Simulation summary

r2SCAN run on RaCa2Sb2 [P-3m1], S substituting for Sb, 1 in 12 finished: substitution energy E_sub = -0.73 eV
HSE06 run on Pb4SnS4Se(0 1 0) slab [No. 44], 5.9 Å film finished: ionization potential = 4.67 eV
r2SCAN run on MgC2 [No. 136], Au(Mg) center, 1 in 16 finished: net spin magnetization integrated over the cell = 1 μ_B, max. atomic spin moment m_s = 0.366 μ_B
GFN1-xTB (tight binding) run on Pt5S4Se5Te [No. 156], In(Pt) center (site 3 of 5), 1 in 15 finished: calculated HOMO-LUMO gap = 0.000 eV
r2SCAN run on Au5Cu4Ga2(1 0 0) slab [No. 12], 8.6 Å film (remark: doubtful: it includes the strain energy of another functional's geometry) finished: γ_surf = 1.16 J m-2
HSE06 run on IrNi2(0 0 1) slab [No. 139], 5.1 Å film finished: vacuum work function = 4.85 eV
r2SCAN run on Ge4Si [No. 12] finished: a-axis length = 13.18 Å, cell length b = 3.976 Å, unit-cell parameter c = 9.737 Å, calculated density = 4.765 g/cc, average nearest-neighbour interatomic distance = 2.414 Å, cell angle beta (conventional cell) = 119.5 deg
PET-OMat-S (machine-learned potential) run on Ta2W2Ru [I4/mmm], Mn substituting for Ru, 1 in 5 finished: substitution energy E_sub = 0.27 eV
PBEsol run on Cd5SSe2Te2 [No. 8] finished: CBM effective mass = 0.05 m₀
r2SCAN+D3(BJ)-ATM run on W3VS7Te [P3m1], neutral W vacancy (site 3 of 3), 36-atom cell finished: average DOS within approximately ±0.4 eV of the Fermi level = 0.158 states/eV per atom, spin polarization near the Fermi level = -33.32 %, net spin magnetization integrated over the cell = 2.994 μ_B, max. atomic spin moment m_s = 0.903 μ_B
r2SCAN+D3(BJ) run on Be2H3BO5 [No. 1], Vac(Be)^{×} center (site 1 of 2), 33-atom cell finished: mean outward displacement of first-shell atoms from the defect site = 0.105 Å, largest host-atom relaxation distance = 0.477 Å
r2SCAN+D3(BJ) run on Sc4Te3S9 [No. 8] finished: calculated density = 4.360 g/cc, average nearest-neighbour interatomic distance = 2.640 Å, a-axis length = 7.548 Å, cell length b = 7.396 Å, unit-cell parameter c = 11.77 Å, cell angle beta (conventional cell) = 99.21 deg